Al5P2Sb3 (Imm2) by MACE-MPA-0 (machine-learned potential) → elastic Debye temperature 325.7 K
VFeCoAg (Pmmm) by r2SCAN (remark: doubtful: it relaxed to a cell whose proportions differ from the given one's by over 8%) → net moment 0.38 μB/atom
C₅H₅NO₃S (P2₁/c, #14) by HSE06+D3 → mean electron mass 2.16 m_e
SnTeS₄ (P2/m, #10), under +4.5% shear between [100] and [010] by rev-vdW-DF2 → energy relative to the unstrained cell 1.578 meV/atom, shear stress 0.473 GPa